First-principles data

We ran r²SCAN+rVV10 on GaB2N3 [Amm2] and found that its m_e* is 0.56 m₀.